Computed values

[PBEsol ΔSCF on r2SCAN geometries] GaN, interstitial fluorine neighboring gallium-site magnesium, charge 0, atom: N with 1 F at 1.51 Å and 3 Ga at 1.96 to 2.01 Å, 1.5 Å from the defect (remark: such values missed their lab check; less sure, as charge may have moved towards the hole): N 1s binding energy shift with respect to the pristine bulk = 1.93 eV
[r2SCAN ΔSCF on HSE06 geometries] monoclinic HfO2(001) on amorphous SiO2, Si atom (bonded to 3 O at 1.67 to 1.74 Å and 1 Hf at 2.82 Å; 1.3 Å from the defect's centre; 0.7 Å into the amorphous SiO2 from the interface) at an O vacancy (charge 0; 0.6 Å into the amorphous SiO2 from the interface) in a stack (remark: atoms' shifts narrowly missed their lab check; one small model of the interface; the frozen core made Si's shifts 12% too large in test molecules): silicon 2p binding energy minus its average over the interior of the amorphous SiO2 lacking the defect = -2.31 eV
[r2SCAN] polar orthorhombic (Pca21) HfO2 with Y on 6.25% of the cation sites and W on 3.12% of the cation sites, fully relaxed at zero stress, one Hf29Y2WO64 special quasirandom structure, uniform switching path that exchanges the polar and spacer layers (remark: not checked against measurements; another path to the same state is lower): energy barrier for polarization reversal = 54.9 meV per formula unit
[rev-vdW-DF2//r2SCAN+rVV10] GaMe3 adsorbed on GaAs(110), with one OH on each top Ga and one H on each top As, molecular adsorption, coverage 0.74 nm⁻² (remark: not checked against measurements; the surface is metastable, as it has a lower form; at best metastable, as a reacted form is lower in r2SCAN+rVV10): ΔE_ads (negative means binding) = -0.92 eV
[ωB97X-D3(BJ)] gaseous VPhCl3⁺, singlet, cation of: trichloro(phenyl)vanadium: Hirshfeld charge on V = 0.44 e, Hirshfeld partial charge on the phenyl group = 0.37 e, least positive chlorine partial atomic charge (Hirshfeld) = 0.05 e, maximum Hirshfeld partial charge among the Cl atoms = 0.08 e
[HSE06 on r2SCAN geometries] amorphous In-Ga-O with In:Ga = 1:5, Ga atom (bonded to 5 O; 3.96 Å from the defect) at an O vacancy holding one H (charge -1; as H on metal; the missing O was bonded to 1 In and 2 Ga; nearest metals In at 1.9 Å, Ga at 2.0 Å, Ga at 2.8 Å, Ga at 3.5 Å and Ga at 3.6 Å) (remark: such values missed their lab check; a learned potential made the glass; it may ionize in a larger cell; metals trap two of the electrons, and in HSE06 such forms are almost never as stable as charge +1): gallium-71 quadrupolar coupling C_Q = 13.5 MHz
[PBE0-D3(BJ)//ωB97X-D3(BJ)] the gas-phase dissociation Ni(allyl)(hfac) → Ni(allyl) + hfac, hfac: hexafluoroacetylacetonato (remark: not checked against measurements): dissociation energy at 0 K = 4.83 eV
[HSE06-D3(BJ)//r2SCAN+rVV10] clean AlAs(110), neutral Cd atom on Al's site, 1.36 nm² cell (remark: r2SCAN+rVV10 missed its lab check; its electronic state is in doubt): ΔE_seg(L6→L1, the top layer), negative for favourable segregation = -1.00 eV, ΔE_seg(L6→L2), negative for favourable segregation = -0.25 eV, segregation energy from the sixth atomic layer to the third atomic layer, negative if favourable = -0.10 eV, energy change on moving the atom from the sixth to the fourth layer = -0.02 eV
[r2SCAN] In-Ga-Zn oxide (amorphous, 1:1:2 metal atomic ratio), Zn atom (bonded to 4 O; 3.27 Å from the defect) at interstitial H (charge -1; as a hydroxyl; nearest metals Zn at 2.5 Å, Zn at 2.6 Å, Ga at 2.7 Å, In at 2.9 Å and Zn at 3.0 Å) (remark: not checked against measurements; a learned potential made the glass; metals trap two of the electrons, and in HSE06 such forms are almost never as stable as charge +1; includes a lasting rearrangement of the glass; without the cell's charged background, about 0.2 eV higher per unit of positive charge; with the core hole its sign may differ): ΔEB(Zn 1s, initial state) with respect to the pristine-film Zn average = 0.30 eV, change in the atom's initial-state Zn 1s binding energy on introducing the defect = 0.21 eV
[r2SCAN+rVV10] Sc-doped polar orthorhombic HfO2 (Pca2₁) with Sc on 6.25% of cation sites and charge-compensating vacancies on 1.56% of O sites, (111) thin film, in-plane biaxial strain -2%, one Hf30Sc2O63 quasirandom supercell, homogeneous ferroelectric switching with the path passing through the tetragonal polymorph (remark: the tetragonal structure is no minimum here, so the path may pass by others): mean anion travel with respect to the cation sublattice = 0.563 Å, effective anion charge averaged over the switching path = -1.95 e
[r2SCAN+rVV10] substrate-free (11-20) slab of 8 cation planes cut from hexagonal La2O3 (space group P-3m1), Miller indices referred to a 3.9 × 3.9 × 6.1 Å cell, 4 H2O adsorbed per 41 Å² surface cell on each side (remark: not checked against measurements; some molecules are loosely bound and turn easily; sensitive to the arrangement of H): eff. coordination no., cation layer 1 from the higher-vacuum-level side = 6.0, eff. coordination no., cation layer 2 from the higher-vacuum-level side = 6.1, eff. coordination no., cation layer 3 from the higher-vacuum-level side = 5.8, eff. coordination no., cation layer 4 from the higher-vacuum-level side = 6.0, eff. coordination no., cation layer 5 from the higher-vacuum-level side = 6.0, eff. coordination no., cation layer 6 from the higher-vacuum-level side = 5.8
[r2SCAN+rVV10] single H2O molecule on freestanding single-layer h-BN with a 13-atom pore of the three rings around one B, its 9 edge atoms each terminated by one H (remark: r2SCAN+rVV10 missed its lab check on the few such cases measured; only a gas that has settled in a well meets a barrier): ETS − E_sheet − E_gas for permeation = -0.285 eV